bare beta-Si3N4 (0001), band of the antisymmetric deformation of CH3 bonded to N (4 modes per cell) at the reacting site after the step SiMe3(NMe2) → SiMe3* + NMe2*, 1.5 nm² surface cell by r2SCAN+rVV10 (remark: such values missed their lab check in r2SCAN+rVV10; the product may have lower forms) → ω_harm (intensity-weighted mean) 1491 cm-1, harmonic wavenumber with deuterium substituted for hydrogen 1073 cm-1
alpha-Al2O3 (No. 167), Mg_Al–C_Al, charge +3, C1 symmetry, local vibrational mode: the 3rd highest of 3, mostly of atoms other than the defect's C by HSE06 at r2SCAN's lattice (remark: its lab check passed, but had no case like this; the ground state's spin is unsure) → harmonic frequency 1087 cm-1
bare Ir(111), band of the rock of CH3 bonded to C (mixed with the wag of CH2 bonded to C and Zn; the 2nd highest in wavenumber of 3 such; one mode per cell) at the reacting site before the step ZnEt* → Zn* + Et* (earlier: ZnEt2 dissociates at its bond to Et), 1.0 nm² cell by rev-vdW-DF2 (remark: such values missed their lab check in r2SCAN+rVV10) → harmonic vibrational frequency 1105 cm-1
CdTe (cadmium telluride), H_i–V_Te, charge +1, C2v symmetry, local vibrational mode: the 2nd highest of 3, a bend or wag of H across its bonds to Cd and Cd by PBEsol at r2SCAN's lattice → harmonic wavenumber for a supercell of 64 lattice sites with single-k-point sampling 627 cm-1
low-cristobalite SiO2(101) (single-silanol coverage: 4.9 nm⁻²), band of the rock of CH3 bonded to N (mixed with the antisymmetric N-C stretch of CH3 bonded to N; the 3rd highest in wavenumber of 3 such; 6 modes per cell) at the reacting site after the step B-O-H* + Hf(NMe2)4 → B-O-Hf(NMe2)3* + HNMe2 (earlier: BCl3 binds at O-H and loses Cl as HCl, then H2O replaces the grafted group's Cl with OH, releasing HCl (twice)), 1.6 nm² surface cell by r2SCAN+rVV10 (remark: such values missed their lab check in r2SCAN+rVV10; the product may have lower forms) → ω_harm (intensity-weighted mean) 1079 cm-1, harmonic wavenumber with deuterium substituted for hydrogen 830 cm-1
ruthenium(0001) carrying a quarter monolayer of oxygen in hcp hollows, (2×2), band of the bend of CH bonded to two C and Pt (mixed with the C-C stretch of CH bonded to two C and Pt; antisymmetric deformation of CH3 bonded to Pt; the highest in wavenumber of 5 such; one mode per cell) at the reacting site after the step Pt(MeCp)Me3 → C9H15Pt* + H* (Pt(MeCp)Me3 dissociates at a C-H bond of the ring's methyl), 1.0 nm² surface cell by r2SCAN+rVV10 (remark: such values missed their lab check in r2SCAN+rVV10; the product may have lower forms) → harmonic vibrational frequency 1441 cm-1
ordered Hf0.5Zr0.5O2 (No. 7), O_i center, polar orthorhombic phase, Hf and Zr in alternate (001) planes, charge -2, C1 symmetry, local vibrational mode: the only one by r²SCAN (remark: its lab check passed, but had no case like this; may lie within the host's longitudinal optical band) → harmonic frequency 806 cm-1, harmonic LVM frequency with the defect's ¹⁶O replaced by ¹⁸O 802 cm-1
amorphous InGaZnO4 surface with 6.9 OH groups per nm², band of the bend of OH bonded to Ga and In (the highest in wavenumber of 4 such; one mode per cell) at the reacting site before the step O-H* + O-AlCl2* → (O)2AlCl* + HCl (earlier: AlCl3 monomer binds at O-H and loses Cl as HCl), 1.2 nm² surface cell by r2SCAN+rVV10 (remark: such values missed their lab check in r2SCAN+rVV10; one small patch, and a learned potential made the glass; other bonds also changed, which the equation doesn't show) → harmonic vibrational frequency 1089 cm-1, harmonic wavenumber with deuterium substituted for hydrogen 802 cm-1